At the PBEsol on HSE06 geometries level, a regular C-C bond with added H (charge -1; 0.5 Å into the 4H-SiC from the interface at the Si face (0001) of 4H-SiC; nearest its centre are C at 0.5 Å, H at 1.0 Å and C at 1.2 Å) in a stack of SiO2 on the polar faces of 4H-SiC (model 4) (remark: atoms' shifts narrowly missed their lab check; one small model of the interface; the named bond stays whole, and another breaks) shows a defect-induced C 1s core-level binding energy shift (initial-state approximation, single atom at 3.9 Å from the defect centre, higher-valued of 2 groups there) of -0.37 eV.